a-In–Ga–Zn–O with cation ratio In:Ga:Zn = 1:3:2, O atom (neighbours Zn at 1.89 Å (which has 4 O), Ga at 1.90 Å (5 O), Ga at 1.99 Å (3 O); 3.13 Å from the defect) at an O vacancy holding one H (charge -1; as H on metal; the missing O was bonded to 2 Ga and 1 Zn; nearest metals Ga at 1.5 Å, Ga at 1.6 Å, Zn at 2.0 Å, Ga at 3.5 Å and Zn at 3.5 Å) | HSE06 on r²SCAN geometries (remark: such values missed their lab check; a learned potential made the glass; metals trap two of the electrons, and in HSE06 such forms are almost never as stable as charge +1) | ¹⁷O quadrupolar coupling constant C_Q 4.56 MHz | EFG asymmetry parameter η 0.67
reaction Al(Me-amd)(C2H5)2* → Al(Me-amd)(C2H5)* + C2H5* on Al/Cu-terminated η2-CuAl(001) (axes b < c < a), Me-amd: N,N'-dimethylacetamidinate | optB88-vdW//rev-vdW-DF2 (remark: this method puts whole depositions too far uphill) | ΔrE for separately adsorbed species -0.97 eV
diamond-cubic Ge (Fd-3m), Bi on Ge's site next to a vacancy of Ge, at the measured lattice, charge -2, spin 1/2, about Cs symmetry, nucleus: Ge with 4 Ge at 2.45 to 2.46 Å, 4.24 Å from the atom with the most spin, mean of 2 alike | PBEsol on HSE06 geometries (remark: probably depends on the cell's size; sensitive to the k-mesh; the isotropic part lacks core polarization) | ⁷³Ge Fermi contact hyperfine interaction -3.04 MHz | uniaxial part (A∥ − A_iso)/2 of the Ge-73 hyperfine tensor -1.00 MHz
Re_3 cluster on 1L-WS₂, non-reacted adsorption configuration | r²SCAN+rVV10 (remark: this method missed its lab check; rests on an intact structure that is metastable against reacting with the surface; the program warned about an electronic state) | energy of the non-flat (heaped or upright) geometry referenced to the flat-lying geometry -1.10 eV
amorphous In-Ga mixed oxide with a molar In-to-Ga ratio of 1:2, O atom (bonded to 1 In and 2 Ga at 1.83 to 2.10 Å), defect-free quenched configuration #8 | r²SCAN with semicore states (remark: such values missed their lab check; a learned potential made the glass) | ¹⁷O quadrupolar coupling constant C_Q 5.38 MHz
bare AlN(10-10), Si atom (in Cl2HSi; bonded to H and 2 Cl, and to N of the surface) of reacted SiHCl3 (split into Cl2HSi (on Al and N) and Cl (on Al)), coverage 1.08 per nm² | PBEsol ΔSCF on r²SCAN+rVV10 geometries (remark: its lab check passed, but had no case like this; other products may be lower) | EB(Si 2p3/2) (adsorbate-free surface E_vac = 0, calibrated to one experimental line) 107.41 eV
monoclinic (P21/c) Hf0.5Zr0.5O2 with Ba on 6.25% of the cation sites and compensating vacancies on 3.12% of the O sites, clamped to the polar phase's (111) plane at -2% biaxial strain, in its own lowest orientation, one quasi-random Hf15Zr15Ba2O62 cell | r2SCAN (remark: not checked against measurements) | energy relative to the polar orthorhombic Pca2_1 film 22.5 meV per formula unit
transfer of one hydrogen atom from AlH(CH₃)₂* to the surface, leaving Al(CH₃)₂*, on IrAl(110) (Al/Ir-terminated, 2.9 preadsorbed PF₃/nm²), A = 1.02 nm² | harmonic transition-state theory on optB88-vdW//rev-vdW-DF2 (remark: the same calculation in rev-vdW-DF2 missed its lab check on clean surfaces' barriers; a bond is so stretched that an adsorbate may be little more than its pieces; no saddle, as the path falls straight to the products) | log10 of the rate constant of the forward reaction in s⁻¹ at 200 °C 10.9 | log10 of the rate constant of the forward reaction in s⁻¹ at 300 °C 11.2 | log10 of the rate constant of the forward reaction in s⁻¹ at 400 °C 11.4 | log10 kb (s⁻¹ per site, unit coverages) at 300 °C 10.1
gaseous BCl2(PH3), name: dichloro(phosphine)boron | G0W0@ωB97X-D3(BJ)//ωB97X-D3(BJ) (remark: not checked against measurements) | ionization energy of occupied level 13, counted from the highest, degenerate levels grouped 22.8 eV | ionization energy of occupied level 14, counted from the highest, degenerate levels grouped 24.7 eV | ionization energy of occupied level 15, counted from the highest, degenerate levels grouped 25.6 eV
gaseous GaEt3, name: triethylgallium (TEGa) | G0W0@ωB97X-D3(BJ)//ωB97X-D3(BJ) (remark: not checked against measurements) | ionization energy of occupied level 8, counted from the highest, degenerate levels grouped 25.1 eV | ionization energy of occupied level 9, counted from the highest, degenerate levels grouped 25.2 eV
gas-phase dissociative ionization e⁻ + Mn(EtCp)(OH) → Mn(OH)⁺ + EtCp + 2 e⁻ | ωB97M-V//ωB97X-D3(BJ) (remark: not checked against measurements) | 0 K thermochemical limit for the reaction 10.64 eV
(NH₂ + H)/Si(100)-(2×1) with one pair on every dimer and all pairs oriented alike along the row, band of the N-C stretch of CH2 bonded to C and N (mixed with the N-C stretch of CH3 bonded to N; the higher in wavenumber of 2 such; 3 modes per cell) at the reacting site after the step N-H* + Hf(NEtMe)4 → N-Hf(NEtMe)3* + HNEtMe, simulation cell of 1.2 nm² | rev-vdW-DF2 (remark: the product may have lower forms) | mean bond distance of the stretching bonds 1.458 angstrom
tetragonal Ti₂N (dititanium nitride) (P4₂/mnm, tetragonal), Sb solute, chemical-potential range limited by precipitation of the pure elements or by vacancies forming spontaneously, without other compounds as competing phases | optB86b-vdW on r²SCAN geometries (remark: the same calculation in r2SCAN missed its lab check; may not be converged with the cell's size; this route is in doubt) | equilibrium activation energy for diffusion by the Ti vacancy mechanism, relative to its most stable site (Ti-rich limit) 4.18 eV | activation energy for Ti-vacancy-mediated diffusion at equilibrium under N-rich conditions, referenced to the most stable site 2.01 eV
the gas-phase protolysis ReCl5 + CH3CH(CH3)OH → Re(CH3CH(CH3)O)Cl4 + HCl | PBE0-D3(BJ)//ωB97X-D3(BJ) (remark: the same calculation in ωB97M-V missed its lab check on transition metals' reaction enthalpies; strong spin-orbit coupling is left out) | enthalpy change from reactants to products at 298 K -32.1 kJ/mol
the reaction tmm* → CH2CCH2* + CH2* on Al-terminated NiAl(100), tmm: trimethylenemethane | r²SCAN+rVV10//rev-vdW-DF2 (remark: not checked against measurements) | ΔrE for separately adsorbed species 0.26 eV
substitutional Be on the W site in amorphous Ni₅₅W₄₅, avg. over sites | r2SCAN (remark: not checked against measurements; a learned potential made the glass; only 1 site gave a value) | substitution energy relative to bulk Be and bulk W 0.19 eV
the gas-phase dissociation MgPhCl⁺ (rearranged) → MgPh + Cl⁺ | ωB97M-V//ωB97X-D3(BJ) (remark: not checked against measurements) | dissociation energy at 0 K 9.58 eV
bare rutile SnO₂(110), ordered monolayer of the carboxylic acid C12H24O3 (R-COOH → RCOO* + H*, R = 11-hydroxyundecyl, H* on a surface anion) | optB88-vdW on rev-vdW-DF2 geometries (remark: this kind of calculation missed its lab check; sensitive to the slab's thickness; at one density or more, not every molecule is bonded to the surface; at one density or more, protons moved, so the layer isn't quite the equation's product) | most favourable monolayer density in terms of energy per molecule (of 2.33, 3.11 and 4.66) 2.33 molecules/nm²
Si_2Ge≡Ge• dangling bond with added F, near the SiO₂/relaxed Si₀.₇₅Ge₀.₂₅(001) interface, at a depth of 0.9 Å in the Si₀.₇₅Ge₀.₂₅ from interface 1 | HSE06 (remark: one site in one model; one charge is only metastable; a lower structure may be missing; the passivant doesn't stay bonded at the defect; the defect moves or rebonds away from this site; this method missed its lab check) | Et − Ev (0/-1), Si₀.₇₅Ge₀.₂₅ 1.73 eV | Et − Ev (0/-2), Si₀.₇₅Ge₀.₂₅ 1.54 eV | Et − Ev (-1/-2), Si₀.₇₅Ge₀.₂₅ 1.34 eV
(101)-oriented alpha-cristobalite SiO₂ with 4.9 Q3 Si-OH surface sites per nm², band of the symmetric Mo-Cl stretch of Cl bonded to Mo (mixed with the skeletal bend at Mo bonded to two Cl, N and two O; one mode per cell) at the reacting site after the step O-MoOCl3* + NH3 → O-MoOCl2(NH2)* + HCl (earlier: MoOCl4 binds at O-H and loses Cl as HCl), simulation cell of 1.6 nm² | rev-vdW-DF2 (remark: such values missed their lab check in r2SCAN+rVV10; the product may have lower forms; less sure, as it couples to atoms that were held) | ω_harm 336 cm⁻¹
a-In–Ga–Zn–O with cation ratio In:Ga:Zn = 2:1:1, O atom (bonded to 2 Ga and 1 Zn at 1.83 to 2.05 Å), defect-free quenched configuration #8 | r²SCAN with semicore states (remark: such values missed their lab check; a learned potential made the glass) | ¹⁷O quadrupolar coupling constant C_Q -5.13 MHz
4H-silicon carbide, oxygen–titanium defect pair (Oᵢ–Ti_{Si}), 4H polytype, charge -1, spin 1/2, on the quasi-cubic site of Si, about Cs symmetry, nucleus: C with 4 Si at 1.86 to 1.92 Å, 4.7 Å from the atom with the most spin | DD-PBE0 on HSE06 geometries (remark: this charge is never the stable one; sensitive to the k-mesh) | carbon-13 contact hyperfine coupling 24.9 MHz | axial component b of the carbon-13 hyperfine tensor (A∥ = a + 2b) 0.93 MHz | N↑ − N↓ in the atom's Voronoi cell 0.011 electrons
hexagonal La2O3 (P-3m1), N on O's site next to Y on La's site, charge 0, spin 1/2, on the O site with 6 La at a mean 2.73 Å, about Cs symmetry, nucleus: La with 6 O at 2.35 to 2.73 Å and 1 N at 2.87 Å, 2.87 Å from the atom with the most spin | PBEsol on HSE06 geometries (remark: the isotropic part lacks core polarization) | ¹³⁹La isotropic hyperfine coupling constant -15.4 MHz | ¹³⁹La dipolar hyperfine term A_dip (A∥ = A_iso + 2A_dip) 2.53 MHz
interstitial O near the interface of amorphous Al2O3 on amorphous SiO2, 5.5 Å into the amorphous SiO2 from interface 1, bonded to 2 Si at charge +1, bonded to 2 Si at charge -2, Fermi level at the VBM of amorphous Al2O3, against O2 molecules | HSE06 (remark: one site in one model; includes a wider rearrangement of the stack; the defect moves or rebonds away from this site; its depth differs with its charge; not checked against measurements) | ΔHf (q = -1) 3.24 eV
substitutional W at the Al site of the Σ5 (210)[001] symmetric tilt grain boundary in CsCl-type RuAl, area per solute atom of 1.19 nm² | r2SCAN (remark: not checked against measurements; the host has moments that may be an artifact) | effect of solute on work of separation, per solute atom, Rice-Wang (positive = cohesion-enhancing, negative = embrittling), ground-state solute site on either fracture surface 0.04 eV | ΔW_sep per unit area with the solute on its preferred fracture surface, at the most stable site 0.01 J/m² | solute segregation energy to the free surface of RuAl, substitutional bulk reference, most favourable site on either fracture surface (negative favours segregation) 0.21 eV
ordered Hf₀.₅Zr₀.₅O₂ (Pc, monoclinic), hydrogen–tungsten defect pair (Hᵢ–W_{Hf}), polar orthorhombic phase, Hf and Zr in alternate (001) planes, charge -2, C1 symmetry, local vibrational mode: the 2nd highest of 3 | r2SCAN | Δω_harm (H→D at the defect) -369.9 cm⁻¹ | harmonic H/D frequency ratio with the defect's H replaced by D 1.383
H₂O₂* dissociation to 2 OH* on Mo(110) with 2.3 ethylcyclopentadienyl (EtCp) per nm², A = 1.75 nm² | harmonic transition-state theory on RPBE//rev-vdW-DF2 (remark: any barrier to entering the layer is left out; no saddle, as the path falls straight to the products) | log10 of the reactive sticking probability at 300 °C, assuming no blocking by the layer -7.1
unimolecular gas-phase decomposition of VCl₃(NCO) to VCl₃ + NCO | CCSD(T)//ωB97X-D3(BJ) (remark: not checked against measurements; some of this molecule's thresholds have a large triples correction) | 0 K bond dissociation energy 3.44 eV
HfO₂(1̄11) (monoclinic, fluorinated, 18.3 F/nm²), one impact of a neutral 25 eV He atom, normal incidence at 0 K, aimed 0.1 Å off the highest Hf, the path missing an F 1.8 Å above the top by 0.54 Å and a top-level Hf by 0.10 Å, z measured downward from the host's highest atom, negative above it | r²SCAN molecular dynamics (remark: one trajectory, not a mean) | kinetic energy of the substrate at t = 89.2 fs 2.89 eV
Sc substituting for one Nb atom at a depth of 2.2 Å in Nb(110) | RPBE on rescaled rev-vdW-DF2 geometries (remark: the same calculation in rev-vdW-DF2 missed its lab check on pure metals) | energy to replace one niobium atom with scandium using the elemental solids as reservoirs 0.72 eV | segregation energy relative to the equivalent site 4.6 Å below the surface (negative if this site is favored) 0.06 eV
(2×2)-O/Ru(0001) (0.25 ML, hcp hollow), Br atom (bonded to Ti, and to Ru of the surface) of intact adsorbed TiBr4, coverage 0.99 × 10¹⁴ cm⁻² | r²SCAN ΔSCF on r²SCAN+rVV10 geometries (remark: its lab check passed, but had no case like this; partly dissociated, with a bond stretched by over 18%; at best metastable, as a reacted form is lower; a bond of the surface opens) | Br 3d5/2 binding energy (referenced to the Fermi level, calibrated to one measured line) 68.71 eV
a-In–Ga–Zn–O with cation ratio In:Ga:Zn = 2:1:3, Zn atom (bonded to 4 O; 3.88 Å from the defect) at interstitial H (charge -1; as a hydroxyl; nearest metals Zn at 2.5 Å, Zn at 2.5 Å, In at 2.7 Å, Ga at 2.7 Å and Zn at 3.2 Å) | LAK on r²SCAN geometries (remark: such values missed their lab check; a learned potential made the glass; it may ionize in a larger cell; metals trap two of the electrons, and in HSE06 such forms are almost never as stable as charge +1) | ⁶⁷Zn NMR quadrupolar coupling parameter C_Q 27.3 MHz